Simulation summary

Ba$_{3}$As$_{2}$Bi (P-62m) was studied in rMS-RPBEl, where its energy of formation equals -1.05 eV/atom. CoPSe$_{4}$ (C2/m) was studied in BEEF-vdW, where its computed band gap equals 0.26 eV. Ru3Cu (Pmm2) was studied in DFT-PBEsol, where its bulk modulus equals 295 GPa. Within DFT (r2SCAN), Al$_{5}$GaP$_{5}$As (Pmm2) (+2.25% shear strain between [001] and [010]) is found to have a hole mass (harmonic mean over directions) of 0.346 m_e, an energy relative to the unstrained cell of 2.169 meV/atom and a shear stress of 1.480 GPa. Sn$_{2}$H$_{2}$Cl$_{4}$ (P2$_{1}$/c) was studied in PBE0, where its computed smallest direct gap equals 5.095 eV. Ti$_{2}$Pb$_{3}$ (Fdd2) (on the lattice of Ti2In3) was studied in DFT-PBEsol, where its computed band gap equals 0.00 eV. In$_{4}$GaAlAs$_{6}$ (Cm) (-0.8% biaxial strain in the (001) plane) was studied in DFT-PBEsol, where its energy relative to the unstrained cell equals 1.240 meV/atom and its mean in-plane stress, positive in tension equals -0.941 GPa. Within MACE-MPA-0 (machine-learned potential), Y$_{4}$AuHg (P4/mmm) is found to have a lowest optical phonon at the zone centre (negative if imaginary) of 40.79 cm⁻¹. Within r²SCAN+rVV10, CdPb$_{2}$ZnO$_{4}$ (Imm2) is found to have a density of 7.646 g/cm³, a mean distance to the nearest neighbour of 2.122 Å, a lattice constant a of 5.740 Å, a lattice constant b of 5.795 Å, a lattice constant c of 8.567 Å and a mean distance from the Pb site to its 4 nearest neighbours of 2.332 Å. UIr$_{6}$Ge$_{6}$ (P6/mmm) was studied in SevenNet-l3i5 (machine-learned potential) (remark: not the ground state), where its elastic constant C44 equals 29.03 GPa, its Poisson's ratio (Hill average) equals 0.392, its longitudinal speed of sound in a polycrystal equals 4.302 km/s, its transverse speed of sound in a polycrystal equals 1.815 km/s and its elastic Debye temperature equals 240.1 K. Within hybrid DFT (HSE06), HfZrW$_{2}$Si$_{2}$ (Amm2) is found to have a density of states within about 0.2 eV of the Fermi level of 0.329 states/eV per atom. Within TM, YZr$_{2}$Au$_{4}$Zn (R-3m) (on the lattice of YZr2Rh4Zn) is found to have a density of states within about 0.2 eV of the Fermi level of 0.634 states/eV per atom.